Calculated properties

C-type lanthanum(III) oxide, O(i) by r²SCAN with HSE06 band edges => transition level above valence band (+2/+1) 0.10 eV
natrotantite (Na2Ta4O11), W(Ta), Wyckoff site 6b, x = 0, y = 0, z = 0 by HSE06 => transition level above valence band (-2/-3) 4.70 eV, transition level below conduction band (-2/-3) 0.31 eV
AgIn2PSe2 [#119], Cr(In) by DD-RSH-CAM => transition level above valence band (0/-1) 0.57 eV, transition level below conduction band (0/-1) 0.54 eV
TlDySe2 [#166], H(i) by HSE06 (remark: 4f levels left out) => transition level above valence band (+1/-1) 0.34 eV, transition level below conduction band (+1/-1) 1.36 eV
BaHf(PO4)2 [C2/m], interstitial O by r²SCAN with HSE06 band edges (remark: further charges may be stable) => transition level above valence band (+2/+1) 0.16 eV
IrSbAs [#14], H(i) by HSE06 => transition level above valence band (+1/-1) 1.09 eV, transition level below conduction band (+1/-1) 0.19 eV
CaMg(AsO4)F [C2/c], As vacancy by HSE06 => transition level above valence band (+3/+2) 0.76 eV, transition level below conduction band (+3/+2) 5.55 eV
ScAlN2 [#26], N(i) by r²SCAN with HSE06 band edges => transition level above valence band (+1/0) 1.23 eV
ferroelectric orthorhombic zirconium oxide, Ru(i) by r²SCAN with HSE06 band edges (remark: further charges may be stable) => transition level above valence band (+3/+2) 1.92 eV, transition level below conduction band (+3/+2) 3.57 eV, transition level above valence band (+2/0) 3.43 eV, transition level below conduction band (+2/0) 2.06 eV
monoclinic HfO2 [P21/c], interstitial Cu by r²SCAN with HSE06 band edges (remark: further charges may be stable) => transition level above valence band (+3/+2) 1.02 eV
Bi7Nb3O18 [#1], Cr(Nb), at (0.83, 0.64, 0.79), Wyckoff 1a by r²SCAN with HSE06 band edges => transition level above valence band (0/-1) 1.41 eV, transition level below conduction band (0/-1) 1.85 eV, transition level above valence band (-1/-2) 1.61 eV, transition level below conduction band (-1/-2) 1.64 eV
Cu2ZnSiTe2S2 [C2], V on Zn's site by DD-RSH-CAM => transition level above valence band (+1/0) 0.23 eV, transition level below conduction band (+1/0) 1.89 eV
AlVO4 [C2/m], V on Al's site by r²SCAN with HSE06 band edges => transition level above valence band (+2/+1) 2.37 eV, transition level below conduction band (+2/+1) 1.50 eV, transition level above valence band (+1/0) 2.58 eV, transition level below conduction band (+1/0) 1.29 eV, transition level above valence band (0/-1) 3.24 eV, transition level below conduction band (0/-1) 0.63 eV
Ca2AgBiS4 [#42], V(S), 8d site (0.24, 0, 0.71) by DD-RSH-CAM (remark: further charges may be stable) => transition level above valence band (+2/0) 0.72 eV, transition level below conduction band (+2/0) 0.70 eV
bixbyite indium sesquioxide, Zr(In), 24d site (0.28, 0, 0.25) by r²SCAN with HSE06 band edges (remark: further charges may be stable; Its formation energy is below zero at every Fermi level, so either the crystal takes up this defect in bulk, or a competing phase that would limit it isn't listed) => transition level above valence band (+1/0) 2.57 eV
stannite-type CuZn2InS4, N(S) by HSE06 (remark: further charges may be stable) => transition level above valence band (0/-1) 0.39 eV, transition level below conduction band (0/-1) 1.65 eV
Ba2Cu2Cd2S5 [C2/m], In on Cd's site by DD-RSH-CAM => transition level above valence band (+1/-1) 1.91 eV, transition level below conduction band (+1/-1) 0.85 eV
HgZn3Se4 [#31], Zn(i) by r²SCAN+rVV10 with HSE06 band edges (remark: further charges may be stable) => transition level above valence band (+2/+1) 0.91 eV, transition level below conduction band (+2/+1) 0.79 eV, transition level above valence band (+1/0) 0.95 eV, transition level below conduction band (+1/0) 0.75 eV
DyPtSb [F-43m], Sb vacancy by HSE06 (remark: 4f levels left out) => transition level above valence band (+1/0) 0.20 eV, transition level below conduction band (+1/0) 0.58 eV, transition level above valence band (0/-1) 0.44 eV, transition level below conduction band (0/-1) 0.33 eV
HfSnSi2O7 [#5], substitutional vanadium impurity at the hafnium site by r²SCAN with HSE06 band edges => transition level above valence band (+1/0) 0.76 eV, transition level below conduction band (+1/0) 3.40 eV, transition level above valence band (0/-1) 1.22 eV, transition level below conduction band (0/-1) 2.95 eV, transition level above valence band (-1/-2) 2.45 eV, transition level below conduction band (-1/-2) 1.72 eV
triclinic La2W2O9, W(La), 2i Wyckoff site with reduced coordinates (0.12, 0.41, 0.27) by r²SCAN with HSE06 band edges => transition level above valence band (+3/+2) 3.36 eV, transition level below conduction band (+3/+2) 1.13 eV, transition level above valence band (-1/-2) 3.99 eV, transition level below conduction band (-1/-2) 0.50 eV
Sr3B6O11F2 [#4], O(F), at (0.34, 0.44, 0.9), Wyckoff 2a by r²SCAN with HSE06 band edges => transition level above valence band (0/-1) 2.09 eV, transition level below conduction band (0/-1) 5.15 eV
BaMgAsF [P4/nmm], Cr on Mg's site by DD-RSH-CAM => transition level above valence band (+2/+1) 0.03 eV, transition level below conduction band (+2/+1) 2.60 eV, transition level above valence band (+1/0) 0.46 eV, transition level below conduction band (+1/0) 2.17 eV, transition level above valence band (0/-1) 1.75 eV, transition level below conduction band (0/-1) 0.88 eV
black P [Cmce], interstitial Cu by HSE06 (remark: further charges may be stable) => transition level above valence band (+1/0) 0.51 eV
3R-gallium monoselenide, V(Se), at (0, 0, 0.48), Wyckoff 3a by HSE06 (remark: further charges may be stable) => transition level above valence band (0/-1) 1.20 eV, transition level below conduction band (0/-1) 0.63 eV, transition level above valence band (-1/-2) 1.43 eV, transition level below conduction band (-1/-2) 0.40 eV
Ca4(CN2)N2 [Pnma], Ca vacancy, site 4c at 0.38 0.25 0.88 by r²SCAN with HSE06 band edges => transition level above valence band (+2/+1) 0.80 eV, transition level below conduction band (+2/+1) 1.99 eV
HgCdTe2 [Cm], Cd vacancy, site 2a at 0.75 0 0.25 by HSE06 (remark: further charges may be stable) => transition level above valence band (+2/0) 0.09 eV, transition level below conduction band (+2/0) 0.64 eV
zinc-blende indium monophosphide [#216], Cu(In) by HSE06 (remark: further charges may be stable) => transition level above valence band (-1/-2) 0.71 eV, transition level below conduction band (-1/-2) 0.70 eV
Cu2SiSeS2 [Imm2], P on Si's site by HSE06 => transition level above valence band (+1/0) 0.35 eV, transition level below conduction band (+1/0) 0.92 eV, transition level above valence band (0/-1) 0.79 eV, transition level below conduction band (0/-1) 0.47 eV
Cu2Al2Te3S [#5], V(Te), at (0, 0.73, 0), Wyckoff 2a by DD-RSH-CAM (remark: further charges may be stable) => transition level above valence band (+2/0) 0.55 eV, transition level below conduction band (+2/0) 1.91 eV
Sr3P6O6N8 [P-3], interstitial N by r²SCAN with HSE06 band edges (remark: further charges may be stable) => transition level above valence band (+3/+2) 0.65 eV
monoclinic aluminum orthoniobate, W(Nb) by r²SCAN with HSE06 band edges => transition level above valence band (+1/0) 3.55 eV, transition level below conduction band (+1/0) 1.12 eV